DFT results

compound & case & method & remark & stable charge state at the VBM of amorphous HfO2 [e] & thermodynamically stable charge state for E_F at the a-HfO2 CBM [e] \\
\hline
interstitial hydrogen near the interface between amorphous HfO2 and the underlying amorphous Al2O3 & 2.7 Å deep in the amorphous HfO2 measured from interface #1, number of bonds: 1 to O for charge +1 e, 2 to Hf for charge -1 e & HISS & one site in one model; shallow levels aren't counted; includes a wider rearrangement of the stack; its depth differs with its charge & 1 & -1 \\
oxygen vacancy near the a-HfO2/a-SiO2 interface & 5.5 Å into the a-HfO2 from interface 1 & TASK & one site in one model; shallow levels aren't counted; a lower structure may be missing & 2 & 0.00 \\